Compound & Symmetry & System & Method & Remark & Result \\
\hline
alpha-Al₂O₃ & - & oxygen divacancy, total magnetic moment 1 μB for q = -1 and 0 μB for q = -2 & r2SCAN meta-GGA & such values missed their lab check & free-to-bound emission linewidth at 0 K (hole capture in charge state -2) 0.62 eV \\
diamond cubic Si & Fd3̄m & pair made of a Ge substitutional and a Te substitutional, total magnetic moment 1 μB for q = +1 and 0 μB for q = 0 & DD-r2SCAN & depends on the cell's size; such values missed their lab check & emission linewidth at 0 K for electron capture by the +1 charge state 0.05 eV; free-to-bound emission linewidth at 0 K (hole capture in charge state 0) 0.05 eV \\
HfSiO4 & I41/amd & Ge on Hf's site, net spin 1 μB at charge -1 and 0 μB at charge -2 & DD-r2SCAN & one charge is never the lowest (negative U); such values missed their lab check & emission linewidth at 0 K for electron capture by the -1 charge state 0.64 eV; free-to-bound emission linewidth at 0 K (hole capture in charge state -2) 0.52 eV \\
wurtzite GaN & - & pair made of an In substitutional on Ga and a N self-interstitial, total magnetic moment 1 μB for q = 0 and 0 μB for q = -1 & HISS & the pair isn't bound at some charges; such values missed their lab check & free-to-bound emission linewidth at 0 K (hole capture in charge state -1) 0.46 eV \\
diamond (C) & - & Mg-vacancy complex, total magnetic moment 3 μB for q = -1 and 2 μB for q = -2 & HSE06 hybrid DFT & the spin is unsure; such values missed their lab check & emission linewidth at 0 K for electron capture by the -1 charge state 0.21 eV; free-to-bound emission linewidth at 0 K (hole capture in charge state -2) 0.21 eV \\
zinc-blende GaAs & F-43m & Sb on Ga's site, net spin 0 μB at charge +2 and 1 μB at charge +1 & r2SCAN meta-GGA & such values missed their lab check & emission linewidth at 0 K for electron capture by the +2 charge state 0.13 eV; free-to-bound emission linewidth at 0 K (hole capture in charge state +1) 0.13 eV \\
rock-salt MgO & - & Ge substitutional on Mg, total magnetic moment 1 μB for q = +1 and 0 μB for q = 0 & HSE06 hybrid DFT & one charge is never the lowest (negative U); such values missed their lab check & emission linewidth at 0 K for electron capture by the +1 charge state 0.82 eV; free-to-bound emission linewidth at 0 K (hole capture in charge state 0) 0.76 eV \\
bixbyite In2O3 & Ia-3 & Mo on In's site next to a vacancy of In, on the In site with 6 O neighbours at a mean 2.19 Å and the In site with 6 O neighbours at a mean 2.19 Å, net spin 0 μB at charge +2 and 1 μB at charge +1, in a metastable form at charge +1 & HSE06 hybrid DFT & one charge is never the lowest (negative U); the host also self-traps holes; such values missed their lab check & free-to-bound emission linewidth at 0 K (hole capture in charge state +1) 0.44 eV \\
hexagonal La₂O₃ & - & C substitutional on O, total magnetic moment 1 μB for q = -1 and 0 μB for q = -2 & HISS & such values missed their lab check & emission linewidth at 0 K for electron capture by the -1 charge state 0.42 eV \\
zinc-blende GaP & F-43m & interstitial Ga, net spin 1 μB at charge 0 and 0 μB at charge -1 & HSE06 hybrid DFT & one charge is never the lowest (negative U); such values missed their lab check & emission linewidth at 0 K for electron capture by the 0 charge state 0.16 eV; free-to-bound emission linewidth at 0 K (hole capture in charge state -1) 0.10 eV \\
monoclinic ZrO2 & P21/c & Ir on Zr's site, net spin 2 μB at charge +1 and 1 μB at charge 0 & DD-r2SCAN & the spin is unsure; the host also self-traps holes; such values missed their lab check & free-to-bound emission linewidth at 0 K (hole capture in charge state 0) 0.50 eV \\
monoclinic HfO₂ & P2₁/c & pair made of a Nb substitutional on Hf and interstitial H, net spin moment: 1 μB for charge -1, 2 μB for charge -2, metastable defect configuration for charge -1 & r2SCAN meta-GGA & the pair isn't bound at some charges; the host also self-traps holes; such values missed their lab check & free-to-bound emission linewidth at 0 K (hole capture in charge state -2) 0.52 eV \\
β-Si₃N₄ & P6₃/m & pair made of a C substitutional on Si and a C substitutional on Si, net spin moment: 0 μB for charge 0, 1 μB for charge -1, metastable defect configuration for charge -1 & HISS & one charge is never the lowest (negative U); the pair isn't bound at some charges; such values missed their lab check & emission linewidth at 0 K for electron capture by the 0 charge state 0.61 eV; free-to-bound emission linewidth at 0 K (hole capture in charge state -1) 0.85 eV \\
tetragonal rutile SnO₂ & - & O monovacancy, total magnetic moment 1 μB for q = +1 and 0 μB for q = 0 & HISS & such values missed their lab check & free-to-bound emission linewidth at 0 K (hole capture in charge state 0) 0.49 eV \\
beta-Ga2O3 & C2/m & Ca on Ga's site next to a vacancy of O, on the O site with 3 Ga neighbours at a mean 1.91 Å and the Ga site with 6 O neighbours at a mean 2.00 Å, net spin 0 μB at charge +1 and 1 μB at charge 0 & r2SCAN meta-GGA & one charge is never the lowest (negative U); one vibration describes it poorly; the host also self-traps holes; such values missed their lab check & free-to-bound emission linewidth at 0 K (hole capture in charge state 0) 0.46 eV \\
rutile GeO₂ & P4₂/mnm & Au substitutional on Ge, total magnetic moment 1 μB for q = 0 and 2 μB for q = -1 & HISS & such values missed their lab check & free-to-bound emission linewidth at 0 K (hole capture in charge state -1) 0.69 eV \\